Calculated properties

Calculations on TlInCl4 (space group P2/c) with HSEsol yield a magnetic moment per atom of 0.00 μ_B/atom. With HSEsol, we obtain for vacancy-ordered double perovskite Cs2PtCl6 (space group Fm-3m) a magnetic moment per atom of 0.00 μ_B/atom. Calculations on Zr2Mn3Sn (space group R-3m) with GGA-PBE yield a magnetic moment per atom of 0.23 μ_B/atom. Calculations on Lu2Se3 (space group Fddd) with r²SCAN yield a magnetic moment per atom of 0.00 μ_B/atom. With r²SCAN, we obtain for Zr5AgIn3 (space group P63/mcm) (remark: the magnetic order is undecided) a magnetic moment per atom of 0.00 μ_B/atom. With GGA-PBE, we obtain for Ca2NbNi3Sb3 (space group Imm2) a magnetic moment per atom of 0.00 μ_B/atom. Calculations on rock salt MnO with PBE0 yield a magnetic moment per atom of 0.00 μ_B/atom. Calculations on NbReSi (space group Ima2) with r²SCAN yield a magnetic moment per atom of 0.00 μ_B/atom. Calculations on La2TiVO6 (space group R-3) with r²SCAN+U yield a magnetic moment per atom of 0.00 μ_B/atom. With r²SCAN, we obtain for LiBeNbO3 (space group P3m1) a magnetic moment per atom of 0.00 μ_B/atom. Calculations on Cs4RhSbCl12 (space group P4/mmm) with r²SCAN+rVV10 yield a magnetic moment per atom of 0.00 μ_B/atom. Calculations on Cs2Co2O5 (space group Pmma) with r²SCAN+U yield a magnetic moment per atom of 0.00 μ_B/atom. Calculations on Nb3Mo3Rh2 (space group R32) with GGA-PBE yield a magnetic moment per atom of 0.00 μ_B/atom. With r²SCAN+rVV10, we obtain for LiMg2InS4 (space group I-4) a magnetic moment per atom of 0.00 μ_B/atom. With GGA-PBEsol, we obtain for CsRb2BiF6 (space group R3) a magnetic moment per atom of 0.00 μ_B/atom. Calculations on KRhF7 (space group C2/m) with r²SCAN yield a magnetic moment per atom of 0.33 μ_B/atom. Calculations on La2PdH2O2 (space group Cmce) with r²SCAN yield a magnetic moment per atom of 0.00 μ_B/atom. Calculations on NiSnWO6 (space group P312) with r²SCAN+U yield a magnetic moment per atom of 0.00 μ_B/atom. Calculations on Ra3Ag2O4Br2 (space group I4/mmm) with rev-vdW-DF2 yield a magnetic moment per atom of 0.00 μ_B/atom. Calculations on Pt2SeBr2 (space group I-4m2) with r²SCAN yield a magnetic moment per atom of 0.00 μ_B/atom. Calculations on NaSiBO4 (space group Pca21) with r²SCAN yield a magnetic moment per atom of 0.00 μ_B/atom. Calculations on Ni2Ga2O5 (space group C2/m) with r²SCAN+U yield a magnetic moment per atom of 0.00 μ_B/atom. With r²SCAN+U, we obtain for CrTiOsO6 (space group P42nm) a magnetic moment per atom of 0.00 μ_B/atom. Calculations on RbFeO2 (space group Fd-3m) with r²SCAN+U yield a magnetic moment per atom of 0.00 μ_B/atom.